HSE06 run on HfZrO4 (space group Pc), C on O's site next to Sr on Hf's site, an ordered alloy, in its lowest form at each charge (remark: the supercell may bias an open shell's anisotropy; not checked against measurements) finished: change in defect formation energy at -1.5% volumetric strain under hydrostatic deformation, charge state -1, Fermi level at the VBM = 345 meV, change in defect formation energy at +1.5% volumetric strain under hydrostatic deformation, charge state -1, Fermi level at the VBM = -335 meV, formation enthalpy change of the defect in charge state -1 with -2% equibiaxial strain in the (001) plane, Fermi energy at the valence-band edge = 454 meV, formation energy relative to the unstrained crystal at -1% strain under [100] uniaxial stress, charge -1, Fermi energy at the valence band edge = 77 meV, formation energy relative to the unstrained crystal at +1% strain under [100] uniaxial stress, charge -1, Fermi energy at the valence band edge = -76 meV
HSE06 run on w-aluminium nitride, B_Al-Be_Al, most stable configuration of each charge state (remark: not checked against measurements) finished: ΔE_f (q = 0) at a hydrostatic volume change ΔV/V_0 = -1.5% = -232 meV, ΔE_f (q = 0) at a hydrostatic volume change ΔV/V_0 = +1.5% = 220 meV, ΔE_form (-2% biaxial strain, (001) plane, q = 0) = -453 meV, ΔE_form (+2% biaxial strain, (001) plane, q = 0) = 362 meV, formation energy at -1% strain under [100] uniaxial stress relative to the unstrained crystal, charge state 0, energetically most favourable orientation = -106 meV, formation energy at +1% strain under [100] uniaxial stress relative to the unstrained crystal, charge state 0, energetically most favourable orientation = 31 meV
HSE06 run on monoclinic gallia, Ca_Ga-N_O, most stable configuration of each charge state (remark: the supercell may bias an open shell's anisotropy; not checked against measurements) finished: change in defect formation energy at -1.5% volumetric strain under hydrostatic deformation, charge state +3, Fermi level at the VBM = 341 meV, change in defect formation energy at +1.5% volumetric strain under hydrostatic deformation, charge state +3, Fermi level at the VBM = -354 meV, formation enthalpy change of the defect in charge state +3 with -2% equibiaxial strain in the (001) plane, Fermi energy at the valence-band edge = 458 meV, formation enthalpy change of the defect in charge state +3 with +2% equibiaxial strain in the (001) plane, Fermi energy at the valence-band edge = -227 meV, formation energy relative to the unstrained crystal at -1% strain under [100] uniaxial stress, charge +3, Fermi energy at the valence band edge = -4 meV, formation energy relative to the unstrained crystal at +1% strain under [100] uniaxial stress, charge +3, Fermi energy at the valence band edge = 6 meV
HSE06 run on hafnium dioxide (space group Pca2_1), F_O-La_Hf, most stable configuration of each charge state (remark: not checked against measurements) finished: ΔE_f (q = 0) at a hydrostatic volume change ΔV/V_0 = -1.5% = 288 meV, ΔE_f (q = 0) at a hydrostatic volume change ΔV/V_0 = +1.5% = -281 meV, ΔE_form (-2% biaxial strain, (001) plane, q = 0) = 516 meV, ΔE_form (+2% biaxial strain, (001) plane, q = 0) = -499 meV, change in defect formation energy at -1% strain under uniaxial stress along [100], charge state 0 = 82 meV, change in defect formation energy at +1% strain under uniaxial stress along [100], charge state 0 = -81 meV
HSE06 run on α-Al2O3 (space group R-3c), Zr on Al's site next to interstitial H, in its lowest form at each charge (remark: the supercell may bias an open shell's anisotropy; not checked against measurements) finished: change in defect formation energy at -1.5% volumetric strain under hydrostatic deformation, charge state -1, Fermi level at the VBM = 384 meV, change in defect formation energy at +1.5% volumetric strain under hydrostatic deformation, charge state -1, Fermi level at the VBM = -374 meV, formation enthalpy change of the defect in charge state -1 with -2% equibiaxial strain in the (001) plane, Fermi energy at the valence-band edge = 988 meV, formation enthalpy change of the defect in charge state -1 with +2% equibiaxial strain in the (001) plane, Fermi energy at the valence-band edge = -1153 meV, ΔE_form (-1% strain, uniaxial stress ∥ [100], q = -1, E_F at VBM, most stable orientation) = 160 meV, ΔE_form (+1% strain, uniaxial stress ∥ [100], q = -1, E_F at VBM, most stable orientation) = -217 meV
HSE06 run on cubic indium(III) phosphide (space group F-43m), N_P-P_In, most stable configuration of each charge state finished: ΔE_f (q = 0) at a hydrostatic volume change ΔV/V_0 = -1.5% = -185 meV, ΔE_f (q = 0) at a hydrostatic volume change ΔV/V_0 = +1.5% = 173 meV, E_f(ε) − E_f(0) for charge state q = 0, biaxial strain ε = -2% in the (001) plane, most favorable orientation = -250 meV, E_f(ε) − E_f(0) for charge state q = 0, biaxial strain ε = +2% in the (001) plane, most favorable orientation = 198 meV, formation energy at -1% strain under [110] uniaxial stress relative to the unstrained crystal, charge state 0, energetically most favourable orientation = -122 meV, formation energy at +1% strain under [110] uniaxial stress relative to the unstrained crystal, charge state 0, energetically most favourable orientation = -15 meV
HSE06 run on 4H-SiC (space group P63mc), Nb on Si's site, in its lowest form at each charge (remark: not checked against measurements) finished: ΔE_f (q = 0) at a hydrostatic volume change ΔV/V_0 = -1.5% = 185 meV, ΔE_f (q = 0) at a hydrostatic volume change ΔV/V_0 = +1.5% = -180 meV, ΔE_form (-2% biaxial strain, (001) plane, q = 0) = 557 meV, ΔE_form (+2% biaxial strain, (001) plane, q = 0) = -562 meV, formation energy at -1% strain under [100] uniaxial stress relative to the unstrained crystal, charge state 0, energetically most favourable orientation = 85 meV, formation energy at +1% strain under [100] uniaxial stress relative to the unstrained crystal, charge state 0, energetically most favourable orientation = -133 meV
HSE06 run on zinc-blende gallium(III) antimonide (space group F-43m), Vac_Ga-H_i, most stable configuration of each charge state (remark: not checked against measurements) finished: change in defect formation energy at -1.5% volumetric strain under hydrostatic deformation, charge state -2, Fermi level at the VBM = -69 meV, change in defect formation energy at +1.5% volumetric strain under hydrostatic deformation, charge state -2, Fermi level at the VBM = 53 meV, strain-induced change in formation energy of the defect in charge state -2 with the Fermi level at the valence band maximum, most favourable orientation, (001) biaxial strain of -2% = -294 meV, strain-induced change in formation energy of the defect in charge state -2 with the Fermi level at the valence band maximum, most favourable orientation, (001) biaxial strain of +2% = -223 meV, ΔE_form (-1% strain, uniaxial stress ∥ [110], q = -2, E_F at VBM, most stable orientation) = -152 meV, ΔE_form (+1% strain, uniaxial stress ∥ [110], q = -2, E_F at VBM, most stable orientation) = -51 meV
HSE06 run on cubic yttrium(III) oxide, Ca_Y-Vac_O, most stable configuration of each charge state (remark: not checked against measurements) finished: change in defect formation energy at -1.5% volumetric strain under hydrostatic deformation, charge state +1, Fermi level at the VBM = 47 meV, change in defect formation energy at +1.5% volumetric strain under hydrostatic deformation, charge state +1, Fermi level at the VBM = -56 meV, strain-induced change in formation energy of the defect in charge state +1 with the Fermi level at the valence band maximum, most favourable orientation, (001) biaxial strain of -2% = 28 meV, strain-induced change in formation energy of the defect in charge state +1 with the Fermi level at the valence band maximum, most favourable orientation, (001) biaxial strain of +2% = -91 meV, ΔE_form (-1% strain, uniaxial stress ∥ [110], q = +1, E_F at VBM, most stable orientation) = -2 meV, ΔE_form (+1% strain, uniaxial stress ∥ [110], q = +1, E_F at VBM, most stable orientation) = -26 meV
HSE06 run on rutile stannic oxide (space group P4_2/mnm), Al_Sn-Al_Sn, most stable configuration of each charge state (remark: the supercell may bias an open shell's anisotropy; not checked against measurements) finished: change in defect formation energy at -1.5% volumetric strain under hydrostatic deformation, charge state -1, Fermi level at the VBM = -282 meV, change in defect formation energy at +1.5% volumetric strain under hydrostatic deformation, charge state -1, Fermi level at the VBM = 259 meV, formation enthalpy change of the defect in charge state -1 with -2% equibiaxial strain in the (001) plane, Fermi energy at the valence-band edge = -351 meV, formation enthalpy change of the defect in charge state -1 with +2% equibiaxial strain in the (001) plane, Fermi energy at the valence-band edge = 226 meV, ΔE_form (-1% strain, uniaxial stress ∥ [100], q = -1, E_F at VBM, most stable orientation) = -29 meV, ΔE_form (+1% strain, uniaxial stress ∥ [100], q = -1, E_F at VBM, most stable orientation) = 33 meV
HSE06 run on Si2N2O (space group Cmc21), C on N's site next to N on O's site, in its lowest form at each charge (remark: not checked against measurements) finished: ΔE_f (q = 0) at a hydrostatic volume change ΔV/V_0 = -1.5% = -3 meV, ΔE_f (q = 0) at a hydrostatic volume change ΔV/V_0 = +1.5% = 1 meV, ΔE_form (-2% biaxial strain, (001) plane, q = 0) = -193 meV, ΔE_form (+2% biaxial strain, (001) plane, q = 0) = 143 meV, change in defect formation energy at -1% strain under uniaxial stress along [100], charge state 0 = -114 meV, change in defect formation energy at +1% strain under uniaxial stress along [100], charge state 0 = 107 meV
HSE06 run on low quartz (silicon dioxide), Zr_Si-F_i, most stable configuration of each charge state (remark: the supercell may bias an open shell's anisotropy; not checked against measurements) finished: ΔE_f (q = 0) at a hydrostatic volume change ΔV/V_0 = -1.5% = 87 meV, ΔE_f (q = 0) at a hydrostatic volume change ΔV/V_0 = +1.5% = -76 meV, ΔE_form (-2% biaxial strain, (001) plane, q = 0) = 198 meV, ΔE_form (+2% biaxial strain, (001) plane, q = 0) = -138 meV, formation energy at -1% strain under [100] uniaxial stress relative to the unstrained crystal, charge state 0, energetically most favourable orientation = 12 meV, formation energy at +1% strain under [100] uniaxial stress relative to the unstrained crystal, charge state 0, energetically most favourable orientation = -69 meV